GGA-PBEsol gives substitutional cadmium on the lanthanum site in lanthanum(III) tungstate (C2/c) (substitution level 1/4) a computed largest energy gap near the Fermi level of 3.755 eV and a computed HOMO-LUMO gap of 0.038 eV.
mBEEF predicts that the (010) surface of HgZn3STe3 (Amm2) (21.2 Å film) has a valence band maximum below the vacuum level of 5.61 eV.
r²SCAN predicts that the (11-20) KNaHg2Br6 surface (R-3) (7.1 Å thick layer) has a valence band maximum below the vacuum level of 7.00 eV.
HSE gives ordered Sn0.5Ge0.5Te (Fdd2) a computed direct band gap of 0.645 eV.
GGA-PBEsol predicts that LaCePt8In2 (P-4m2) has an electronic density of states near the Fermi level (within about 0.4 eV) of 0.938 states/eV per atom and an alloy formation enthalpy from the F-43m parent compounds CePt4In and LaPt4In of 2.166 meV/atom.
HISS gives a film, in (001) orientation, of HfTi2VO8 (about 10 Å thick, orientation given in the ordered crystal's axes, with sulfur in place of the outermost oxygen) a total magnetic moment per atom of 0.12 μB/atom.
PET-OMat-S (machine-learned potential) gives a neutral interstitial carbon atom in TiCo2Al5 (I4/mmm) (32-atom cell, μ_i = μ_i(pure element)) an E_f of 0.22 eV.
GGA-PBEsol gives neutral nickel on the rhodium site in Nb6RhNi (Pm-3) (32 atoms per supercell) an electronic density of states near the Fermi level (within about 0.4 eV) of 1.025 states/eV per atom.
r²SCAN predicts that substitutional hafnium on the nickel site in L12 PtNi3 (substitution level 1/24) has an electronic density of states near the Fermi level (within about 0.4 eV) of 1.099 states/eV per atom, a spin polarization ratio near the Fermi energy of -69.45 %, a total magnetization of the cell of 20.08 μB and a largest local magnetic moment (spin contribution) of 0.932 μB.
r²SCAN predicts that ordered GaP0.125As0.875 (R3) has a computed HOMO-LUMO gap of 0.000 eV.
MS-B86bl predicts that the neutral molybdenum vacancy (site 5 of 8) in WMo9Ge4Si2 (P1) (32 atoms per supercell) has an electronic density of states near the Fermi level (within about 0.4 eV) of 0.588 states/eV per atom.
HSEsol gives the neutral cobalt vacancy in WRuCo2 (P4/mmm) (32 atoms per supercell) an electronic density of states near the Fermi level (within about 0.4 eV) of 0.345 states/eV per atom.
GGA-PBEsol gives the (10-10) Mn5Ir surface (P-62m) (15.1 Å thick layer) an avg. NN distance r_NN of 2.394 Å, a z_max − z_min of the slab's atomic positions of 13.59 Å and a shortest nearest-neighbor distance of 2.216 Å.
HSEsol predicts that ZrTiNi2InSb (Fdd2) has a hole eff. mass (directional harmonic avg.) of 0.709 mₑ.
r²SCAN gives the (1 0 0) AgCu surface (P4/nmm) (7.1 Å thick layer) an electronic density of states near the Fermi level (within about 0.2 eV) of 0.331 states/eV per atom.
r²SCAN predicts that the (11-20) Co3Ni2Ag surface (P-6m2) (5.1 Å thick layer) has a total magnetic moment per atom of 1.22 μB/atom.
r2SCAN+rVV10 gives the (1 0 0) ordered In0.8Al0.2As surface (I-4) (14.2 Å thick layer) a CBM depth below vacuum of 3.83 eV.
GGA-PBEsol predicts that substitutional bromine on the sulfur site (site 1 of 3) in BaSbGaS4 (P2_1/m) (substitution level 1/16) has an a-axis length of 7.001 Å, a cell length b of 6.717 Å, a c-axis lattice parameter of 8.238 Å, an average nearest-neighbor distance at the doped site of 2.493 Å and a relative change in volume per atom of 2.433 %.
sX-LDA gives a film, in (100) orientation, of ordered Cd0.5Hg0.5S (parent-cubic {110} orientation, thickness of about 10 Å, with replacement of the outermost sulfur by selenium) a computed direct band gap of 1.463 eV.
HSE gives the (0 0 1) α-TeVO4 surface (18.1 Å thick layer) a surface energy per unit area of 0.44 J m⁻².
r2SCAN+D3(BJ) predicts that a nanosheet of Ti2Sn3S4Se6 (Cm) (layer count 2) (remark: doubtful) has a CBM depth below vacuum of 5.57 eV.
r2SCAN+SOC predicts that Ta2Mo2C3 (C2/m) has a computed electronic band gap of 0.00 eV.
HSE predicts that substitutional titanium on the lanthanum site in Ba2LaRuO6 (R-3) (substitution level 1/4) (remark: not the ground state) has a computed largest energy gap near the Fermi level of 1.584 eV, a computed HOMO-LUMO gap of 0.000 eV, a total magnetization of the cell of 11 μB and a largest local magnetic moment (spin contribution) of 2.199 μB.
HSEsol predicts that the (100) surface of MgMnSi (P4/nmm) (5.7 Å film) (remark: doubtful) has a workfunction of 4.23 eV.
HSE12s gives the (1 0 0) MnPdP surface (P4/nmm) (5.4 Å thick layer) a workfunction of 4.41 eV.
HISS gives the (11-20) La2PdAgGe2 surface (P-6m2) (6.6 Å thick layer) an electronic density of states near the Fermi level (within about 0.2 eV) of 0.598 states/eV per atom.
GGA-PBEsol predicts that AgHg2InS4 (Cm) has a Hill shear modulus of 15.52 GPa, a modulus of elasticity (Hill average) of 42.71 GPa, an isotropic Poisson ratio (VRH) of 0.376, an aggregate compressional wave velocity V_P of 3.509 km/s, a polycrystalline shear wave velocity of 1.564 km/s and an elastic-constant Debye temperature T_D of 180.7 K.
r²SCAN gives the (11-20) IrAg2CuAl4 surface (P3m1) (6.3 Å thick layer) a computed electronic band gap of 0.00 eV.
r²SCAN gives the (1 1 0) MoMnIrSi surface (F-43m) (4.2 Å thick layer) (remark: doubtful) an electronic density of states near the Fermi level (within about 0.2 eV) of 0.631 states/eV per atom, a spin polarization ratio near the Fermi energy of 7.94 % and a largest local magnetic moment (spin contribution) of 3.852 μB.
HSE predicts that substitutional cadmium on the magnesium site (site 1 of 2) in Mg2La (P6_3/mmc) (substitution level 1/24) has an energy of substitution of -0.43 eV.
MACE-MPA-0 (machine-learned potential) gives Y3AgCu2 (P4/mmm) a bulk elastic modulus of 68 GPa.
r²SCAN predicts that Fe substituting for Ni (site 1 of 3) in Mg2CeNi9 (R-3m) (1 in 36) (remark: doubtful) has a total magnetization of the cell of 12.71 μB.